With DFT-r2SCAN, we obtain for Be2 Cu1 Ga1 S4 (I$\bar{4}$2m) a r2SCAN Boltzmann-transport lattice thermal conductivity κ$_l$ along the best-conducting direction at 300 K of 21.30 W m-1 K-1 and a r2SCAN isotope effect P = (κ$_{pure}$ − κ$_{nat}$)/κ$_{nat}$ on the lattice thermal conductivity at 300 K of 2.23 %.
Calculations on B2 O4 Sr1 (Pbcn) with r²SCAN+rVV10 yield a r2SCAN Boltzmann-transport lattice thermal conductivity κ$_l$ along the best-conducting direction at 300 K of 9.72 W m-1 K-1.
With DFT-r2SCAN, we obtain for CuMg2InSe4 (Pmn21) (temperature: 300) a r2SCAN Boltzmann-transport lattice thermal conductivity κ$_l$ along the best-conducting direction at 300 K of 5.53 W m-1 K-1, a directionally averaged lattice thermal conductivity κ$_l$ at 300 K for a monoisotopic composition (Peierls–Boltzmann equation, r2SCAN) of 5.27 W m-1 K-1, a τ$_{4ph}$⁻¹/τ$_{tot}$⁻¹ for heat-carrying modes (r2SCAN-BTE, T = 300 K) of 19.0 %, a MFP below which phonons contribute 50% of κ$_{lat}$ at 300 K (r²SCAN, BTE) of 93.4 nm, an a-axis lattice thermal conductivity at 300 K (r2SCAN, phonon BTE) of 5.53 W m-1 K-1 and a κ$_L$ along b at 300 K (r2SCAN, phonon BTE) of 4.60 W m-1 K-1.
With DFT-r2SCAN, we obtain for ordered Mg$_{0.2}$Zn$_{0.8}$O (P3m1) a r2SCAN Boltzmann-transport lattice thermal conductivity κ$_l$ along the best-conducting direction at 300 K of 35.78 W m-1 K-1.
Calculations on CaBi2O6 (P-31m) with DFT-r2SCAN yield a r2SCAN Boltzmann-transport lattice thermal conductivity κ$_l$ along the best-conducting direction at 300 K of 8.22 W m-1 K-1.
Calculations on Ga2 Ge1 N4 Zn1 (I$\bar{4}$2m) with DFT-r2SCAN yield a r2SCAN Boltzmann-transport lattice thermal conductivity κ$_l$ along the best-conducting direction at 300 K of 88.79 W m-1 K-1.
With r²SCAN+rVV10, we obtain for Hf1 S3 (P2$_1$/m) a r2SCAN Boltzmann-transport lattice thermal conductivity κ$_l$ along the best-conducting direction at 300 K of 24.34 W m-1 K-1 and a gain in phonon thermal conductivity at 300 K on removing isotope scattering (r2SCAN with a dispersion correction) of 0.85 %.
Calculations on Ba1 Te2 (I4/mcm) with DFT-r2SCAN yield a r2SCAN Boltzmann-transport lattice thermal conductivity κ$_l$ along the best-conducting direction at 300 K of 1.43 W m-1 K-1.